DFT results

the fourth transition state in the aqueous cleavage of the Ge-Ge bond of Ge(OH)-Ge at a corner of a ten-atom cage cut from germanium and capped with H, as on a (111) face (a cluster model of germanium) by water, 3 further explicit waters, in pure water, associative path; at this point: H transfer / B3LYP-D4/C-PCM / distance between the central Ge and the leaving Ge: 4.053 angstrom / modulus of the imaginary frequency ωi: 971 cm⁻¹
first transition state in the aqueous oxidation of the Ge-Ge bond of Ge(OGeH3)(GeH3)2-GeH3 (a cluster model of germanium under its native oxide) by peracetic acid, 3 further explicit waters, etchant at 1 mol/L, multistep oxidation; at this point: Ge-O forms / B3LYP-D4/C-PCM / distance between the central Ge and the leaving Ge: 2.438 angstrom / modulus of the imaginary frequency ωi: 45 cm⁻¹ / forming Ge–O bond distance: 3.060 angstrom / ∠(incoming group···central atom–leaving group): 64 degrees